{"formula": "orthorhombic In2CuY", "sg": "Cmcm", "xc": "r2SCAN+rVV10, with independent particles", "film's extinction coefficient k at 193 nm": 2.24, "film's refractive index n at 193 nm": 1.04, "thickness for an optical density of 3 at 193 nm [nm]": 50}
{"formula": "orthorhombic Au3Pd2Ba3", "sg": "Cmcm", "xc": "PBEsol", "formation energy [eV/atom]": -0.6}
{"formula": "monoclinic AlSrSiN3", "sg": "P21", "xc": "G0W0@r2SCAN", "computed excess of the least direct gap over the band gap by G0W0, before the exciton [eV]": 0.07}
{"formula": "(0 2 1)-oriented orthorhombic ordered Cd0.75Zn0.25O surface", "sg": "Cmmm", "xc": "r2SCAN", "surface energy [J/m2]": 0.6}
{"formula": "(21-31)-oriented rhombohedral OsAc6O12 surface", "sg": "R-3", "xc": "r2SCAN", "ionization energy [eV]": 4.2}
{"formula": "chalcopyrite copper gallium sulfide", "xc": "DD-RSH-CAM with spin-orbit coupling", "computed excess of the least direct gap over the band gap by DD-RSH-CAM [eV]": 0.00}
{"formula": "trigonal WAl2O6", "sg": "P-31m", "xc": "r2SCAN", "net magnetic moment [μB/atom]": 0.0}
{"formula": "cubic Mo2MgO4", "sg": "Fd-3m", "case": "temperature: 300, mass of: Mg, mass: 200.0", "xc": "Boltzmann equation in r2SCAN+U, with Mg's mass set to 200", "mean width of the phonons, as a share of their frequency, at 300 K by the Boltzmann equation in r2SCAN+U, with one element's mass changed [%]": 0.69, "share of the lattice thermal conductivity that is tunnelling between modes at 300 K by the Boltzmann equation in r2SCAN+U, with one element's mass changed [%]": 1.66, "share of the heat-carrying phonons' scattering that is by four-phonon collisions at 300 K by the Boltzmann equation in r2SCAN+U, with one element's mass changed [%]": 12.2, "free path beyond which half of the heat is carried at 300 K by the Boltzmann equation in r2SCAN+U, with one element's mass changed [nm]": 131.0}
{"formula": "HgPo", "sg": "Fm-3m", "case": "(311) surface", "xc": "r2SCAN", "work function [eV]": 4.7}
{"formula": "monoclinic MgCu2SiSe2S2", "sg": "C2", "xc": "HSE06", "lattice thermal conductivity along a at 300 K by the Boltzmann equation in HSE06 [W/(m K)]": 4.23, "lattice thermal conductivity along b at 300 K by the Boltzmann equation in HSE06 [W/(m K)]": 4.17, "lattice thermal conductivity along c at 300 K by the Boltzmann equation in HSE06 [W/(m K)]": 4.39, "free path beyond which half of the heat is carried at 300 K by the Boltzmann equation in HSE06 [nm]": 124.5, "mean lattice thermal conductivity with one isotope of each element at 300 K by the Boltzmann equation in HSE06 [W/(m K)]": 4.23, "share of the heat-carrying phonons' scattering that is by four-phonon collisions at 300 K by the Boltzmann equation in HSE06 [%]": 13.0}
{"formula": "tetragonal In2GeTe", "sg": "I-42d", "xc": "HSE06", "computed least direct gap [eV]": 0.50}
{"formula": "hexagonal Hf3GaN2", "sg": "P63/mmc", "xc": "r2SCAN", "density [g/cm³]": 12.47, "energy above competing phases [meV/atom]": 51, "cohesive energy [eV/atom]": 6.73, "states at Fermi level [per eV per atom]": 0.36}
{"formula": "triclinic Sn(OH)Cl (tin(II) hydroxychloride)", "sg": "P-1", "xc": "an optimally tuned hybrid (PBE-based, with a spin-orbit correction)", "computed excess of the least direct gap over the band gap, by the optimally tuned hybrid [eV]": 0.08}
{"formula": "stannite GaZn2CuSe4", "xc": "r2SCAN+rVV10", "lattice thermal conductivity along a at 300 K by the Boltzmann equation in r2SCAN [W/(m K)]": 10.02, "lattice thermal conductivity along b at 300 K by the Boltzmann equation in r2SCAN [W/(m K)]": 10.02, "lattice thermal conductivity along c at 300 K by the Boltzmann equation in r2SCAN [W/(m K)]": 10.85, "free path beyond which half of the heat is carried at 300 K by the Boltzmann equation in r2SCAN [nm]": 168.4, "mean lattice thermal conductivity with one isotope of each element at 300 K by the Boltzmann equation in r2SCAN [W/(m K)]": 10.49, "share of the heat-carrying phonons' scattering that is by four-phonon collisions at 300 K by the Boltzmann equation in r2SCAN [%]": 14.1}
{"formula": "1T-palladium ditelluride", "xc": "r2SCAN+rVV10", "shear modulus [GPa]": 27, "Young's modulus [GPa]": 70}
{"formula": "Be2Si2Bi3P", "sg": "C2", "xc": "r2SCAN+rVV10", "largest acousto-optic figure of merit for longitudinal sound [10⁻¹⁵ s³/kg]": 101.24, "largest Brillouin figure n⁷p²/ρv [10⁻⁹ m² s/kg]": 3051, "change of the mean refractive index with pressure [10⁻³ per GPa]": -24.12, "largest stress-optic coefficient [per TPa]": 38.39}
{"formula": "MgInGaS4", "sg": "I-4", "xc": "r2SCAN+rVV10", "formation energy [eV/atom]": -1.0}
{"formula": "cubic La2BaO4", "sg": "Fd-3m", "xc": "r2SCAN", "lattice thermal conductivity along a at 600 K by the Boltzmann equation in r2SCAN [W/(m K)]": 3.50, "lattice thermal conductivity along b at 600 K by the Boltzmann equation in r2SCAN [W/(m K)]": 3.50, "lattice thermal conductivity along c at 600 K by the Boltzmann equation in r2SCAN [W/(m K)]": 3.50, "free path beyond which half of the heat is carried at 600 K by the Boltzmann equation in r2SCAN [nm]": 45.2, "mean lattice thermal conductivity with one isotope of each element at 600 K by the Boltzmann equation in r2SCAN [W/(m K)]": 3.51, "share of the heat-carrying phonons' scattering that is by four-phonon collisions at 600 K by the Boltzmann equation in r2SCAN [%]": 8.1}
{"formula": "Fe2SnS4", "sg": "Pnma", "measured": "Fe2SnS4 (tetragonal): density 4.32 g/cm³ (calculated from lattice parameters)", "xc": "r2SCAN", "density [g/cm³]": 4.27, "energy above competing phases [meV/atom]": 105, "cohesive energy [eV/atom]": 3.92}
{"formula": "tetragonal ZnCa3O4", "sg": "P4/mmm", "xc": "an independent-particle absorption spectrum (r2SCAN+rVV10, shifted to HSE06's gap)", "long-wave birefringence by independent particles": 0.002, "spread of the onset of absorption between polarisations [eV]": 0.02, "long-wave refractive index by independent particles": 1.91, "electronic permittivity by independent particles": 3.66, "computed height of the onset of absorption above the band gap [eV]": 0.33}
{"formula": "monoclinic Nb2S", "sg": "C2/m", "xc": "r2SCAN", "formation energy [eV/atom]": -0.8}
{"formula": "orthorhombic GaLaBaO4", "sg": "Cmc21", "xc": "HSE06", "computed least direct gap [eV]": 4.54, "computed band gap with spin-orbit coupling [eV]": 4.54, "density [g/cm³]": 6.72, "energy above competing phases [meV/atom]": 90}
{"formula": "monoclinic TiSeBr", "sg": "P21/m", "xc": "r2SCAN+D4", "density [g/cm³]": 4.76, "energy above competing phases [meV/atom]": 28, "states at Fermi level [per eV per atom]": 0.26}
{"formula": "hexagonal RhTc", "sg": "P-6m2", "xc": "r2SCAN", "shear modulus [GPa]": 157, "Young's modulus [GPa]": 405}